Calculated properties

compound; system; functional; remark; result
a-HfO2 with a surface OH coverage of 6.7 per nm²; "reaction O-H* + HfCp(NMe2)3 → O-Hf(C5H5)(NMe2)2* + HNMe2 (HfCp(NMe2)3 = (cyclopentadienyl)tris(dimethylamido)hafnium) at a full inhibitor layer of 1,3-dimethylimidazol-2-ylidene (bound by IMe + H* → C5H9N2*; 0.8 per nm²), 1.19 nm² periodic slab, gas held at 10 Pa"; transition-state theory on HSE06-D3(BJ)//r2SCAN+rVV10; "not checked against measurements; from a constrained structure, not a true saddle; one patch of a glass that a learned potential made; the rate leaves out the wait in a deeper state, so may be far too fast; the top may be a constrained point on the way into the layer; with estimated vibrations"; "E_a(from adsorbed state, 250 °C) in the Arrhenius rate law 0.43 eV; base-10 logarithm of the unimolecular rate constant from the adsorbed state in s⁻¹ at 250 °C 8.9; log10 k_r (reverse reaction, k_r in s⁻¹) at 250 °C -0.4; lg of the reactive collision probability at the surface at 250 °C -2.3"
hydroxylated monoclinic ZrO2 (-111) surface with a bridging OH density of 4.5 nm⁻²; "reaction O-H* + Ru(EtCp)2 → O-Ru(EtCp)* + EtCpH (Ru(EtCp)2 = bis(ethylcyclopentadienyl)ruthenium) at a full inhibitor layer of (dimethylamino)trimethylsilane (bound by SiMe3(NMe2) + H* → SiC3H9* + C2H7N; 3.0 per nm²), less one molecule per cell,, 1.33 nm² periodic slab, gas held at 10 Pa"; transition-state theory on rev-vdW-DF2//r2SCAN+rVV10; "not checked against measurements; with estimated vibrations"; "E_a(from adsorbed state, 250 °C) in the Arrhenius rate law 2.98 eV; base-10 logarithm of the unimolecular rate constant from the adsorbed state in s⁻¹ at 250 °C -16.2; log10 k_r (reverse reaction, k_r in s⁻¹) at 250 °C 7.0; lg of the reactive collision probability at the surface at 250 °C -27.8"
amorphous Si3N4 with 4.3 NH2 and 4.3 NH per nm²; "reaction [C5H7O2]* + Hf(MeCp)2Me(OMe) → Me* + [C5H7O2]Hf(MeCp)2(OMe) (Hf(MeCp)2Me(OMe) = methoxo(methyl)bis(methylcyclopentadienyl)hafnium) at a full inhibitor layer of acetylacetone (enol) (bound by Hacac + NH2* → C5H7O2* + NH3; 3.4 per nm²), 1.16 nm² cell, gas at 10 Pa"; transition-state theory on ωB97M-V//r2SCAN+rVV10; "not checked against measurements; from a constrained structure, not a true saddle; its edge-sharing tetrahedra may be unusually reactive; one patch of a glass that a learned potential made; the slab has a lower form; with estimated vibrations"; "E_a(from adsorbed state, 250 °C) in the Arrhenius rate law 5.95 eV; base-10 logarithm of the unimolecular rate constant from the adsorbed state in s⁻¹ at 250 °C -47.5; lg of the reactive collision probability at the surface at 250 °C -58.5"
clean ruthenium (0001) surface; "reaction CoCp(CO)2 → Co(C5H5)(CO)* + CO* (CoCp(CO)2 = dicarbonyl(cyclopentadienyl)cobalt) at a full inhibitor layer of aniline (bound by aniline → C6H6N* + ½ H2; 1.9 per nm²), 1.57 nm² periodic slab, gas held at 10 Pa"; transition-state theory on optB88-vdW//r2SCAN+rVV10; "not checked against measurements; its electronic state is in doubt; with estimated vibrations"; "E_a(from adsorbed state, 250 °C) in the Arrhenius rate law 0.32 eV; base-10 logarithm of the unimolecular rate constant from the adsorbed state in s⁻¹ at 250 °C 10.0; log10 k_r (reverse reaction, k_r in s⁻¹) at 250 °C 4.1; log10 of the site-normalised forward rate (s⁻¹) at 250 °C, reverse step neglected 4.2"
amorphous WO3 with an OH density of 4.1 nm⁻², as a model of native W oxide; "reaction O-H* + Ru(EtCp)2 → O-Ru(EtCp)* + EtCpH (Ru(EtCp)2 = bis(ethylcyclopentadienyl)ruthenium) at a full inhibitor layer of butylphosphonic acid (bound by BuPO3H2 + OH* → PC4H10O3* + H2O; 1.4 per nm²), 1.46 nm² periodic slab, gas held at 10 Pa"; transition-state theory on optB88-vdW//r2SCAN+rVV10; "not checked against measurements; an upper limit; from a constrained structure, not a true saddle; its electronic state is in doubt; one patch of a glass that a learned potential made; with estimated vibrations"; "E_a(from adsorbed state, 250 °C) in the Arrhenius rate law 1.19 eV; base-10 logarithm of the unimolecular rate constant from the adsorbed state in s⁻¹ at 250 °C 1.7"
OH-terminated α-cristobalite SiO2(101) (single silanols, 4.9 OH/nm²); "reaction O-H* + Ru(EtCp)2 → O-Ru(EtCp)* + EtCpH (Ru(EtCp)2 = bis(ethylcyclopentadienyl)ruthenium) at a full inhibitor layer of (dimethylamino)trimethylsilane (bound by SiMe3(NMe2) + H* → SiC3H9* + C2H7N; 2.5 per nm²), 1.63 nm² periodic slab, gas held at 10 Pa"; transition-state theory on optB88-vdW//r2SCAN+rVV10; "not checked against measurements; a higher saddle may lie on the way; with estimated vibrations"; "E_a(from adsorbed state, 250 °C) in the Arrhenius rate law 3.68 eV; base-10 logarithm of the unimolecular rate constant from the adsorbed state in s⁻¹ at 250 °C -24.4; log10 k_r (reverse reaction, k_r in s⁻¹) at 250 °C 6.5; lg of the reactive collision probability at the surface at 250 °C -35.7"
clean tungsten (110) surface; "reaction WCl5 → WCl4* + Cl* at a full inhibitor layer of aniline (bound by aniline → C6H6N* + ½ H2; 2.0 per nm²), 1.48 nm² periodic slab, gas held at 10 Pa"; transition-state theory on optB88-vdW//r2SCAN+rVV10; "not checked against measurements; from a constrained structure, not a true saddle; the inhibitors move aside, over an unknown barrier; with estimated vibrations"; "E_a(from adsorbed state, 400 °C) in the Arrhenius rate law 0.57 eV; base-10 logarithm of the unimolecular rate constant from the adsorbed state in s⁻¹ at 400 °C 9.0; log10 k_r (reverse reaction, k_r in s⁻¹) at 400 °C 6.5; log10 of the site-normalised forward rate (s⁻¹) at 400 °C, reverse step neglected 4.0"
bare TiN(100) surface; "reaction RuCp2 → C10H9Ru* + H* (by C-H scission, with the H going to the surface's N; RuCp2 = bis(cyclopentadienyl)ruthenium) at a full inhibitor layer of acetylacetone (enol) (bound by Hacac → C5H7O2* + ½ H2; 3.4 per nm²), less one molecule per cell,, 1.78 nm² periodic slab, gas held at 10 Pa"; transition-state theory on optB88-vdW//r2SCAN+rVV10; "not checked against measurements; with estimated vibrations"; "E_a(from adsorbed state, 250 °C) in the Arrhenius rate law 2.33 eV; base-10 logarithm of the unimolecular rate constant from the adsorbed state in s⁻¹ at 250 °C -9.7; log10 k_r (reverse reaction, k_r in s⁻¹) at 250 °C 8.5; log10 of the site-normalised forward rate (s⁻¹) at 250 °C, reverse step neglected -16.3"
clean cobalt (0001) surface; "reaction [C4H9S]* + HfCl4 → Cl* + [C4H9S]HfCl3 at a full inhibitor layer of butanethiol (bound by BuSH → C4H9S* + ½ H2; 6.1 per nm²), 1.47 nm² periodic slab, gas held at 10 Pa"; transition-state theory on rev-vdW-DF2//r2SCAN+rVV10; "not checked against measurements; a higher saddle may lie on the way; an inhibitor lifts off the surface, over an unknown barrier; an unconfirmed saddle; with estimated vibrations"; "E_a(from adsorbed state, 250 °C) in the Arrhenius rate law 2.03 eV; base-10 logarithm of the unimolecular rate constant from the adsorbed state in s⁻¹ at 250 °C -7.4; log10 k_r (reverse reaction, k_r in s⁻¹) at 250 °C 0.8; lg of the reactive collision probability at the surface at 250 °C -22.6"
amorphous Al2O3 with 7.2 OH per nm²; "reaction [C4H9O3P]H* + MoCl5 → [C4H9O3P]MoCl4* + HCl at a full inhibitor layer of butylphosphonic acid (bound by BuPO3H2 + OH* → PC4H10O3* + H2O; 5.4 per nm²), 1.11 nm² cell, gas at 10 Pa"; transition-state theory on optB88-vdW//r2SCAN+rVV10; "not checked against measurements; from a constrained structure, not a true saddle; one patch of a glass that a learned potential made; the reference layer relaxed to a lower form; the slab has a lower form; the true top may be higher; with estimated vibrations"; "E_a(from adsorbed state, 400 °C) in the Arrhenius rate law 1.55 eV; base-10 logarithm of the unimolecular rate constant from the adsorbed state in s⁻¹ at 400 °C -1.2; lg of the reactive collision probability at the surface at 400 °C -13.7"
clean copper (111) surface; "reaction Ru(EtCp)2 → C14H17Ru* + H* (by C-H scission; Ru(EtCp)2 = bis(ethylcyclopentadienyl)ruthenium) at a full inhibitor layer of 2,2,6,6-tetramethyl-3,5-heptanedione (enol) (bound by Hthd → C11H19O2* + ½ H2; 1.3 per nm²), less one molecule per cell,, 1.48 nm² periodic slab, gas held at 10 Pa"; transition-state theory on rev-vdW-DF2//r2SCAN+rVV10; "not checked against measurements; an unconfirmed saddle; the inhibitors move aside, over an unknown barrier; with estimated vibrations"; "E_a(from adsorbed state, 250 °C) in the Arrhenius rate law 1.47 eV; base-10 logarithm of the unimolecular rate constant from the adsorbed state in s⁻¹ at 250 °C -0.3; lg of the reactive collision probability at the surface at 250 °C -10.0"
clean molybdenum (110) surface; reaction acetone → C3H5O* + H* (by C-H scission), 1.12 nm² periodic slab, gas held at 10 Pa; transition-state theory on rev-vdW-DF2//r2SCAN+rVV10; "this method missed its lab check on sticking probabilities; the adsorbed molecule has a nearly broken bond"; "E_a(from adsorbed state, 250 °C) in the Arrhenius rate law 0.31 eV; base-10 logarithm of the unimolecular rate constant from the adsorbed state in s⁻¹ at 250 °C 9.8"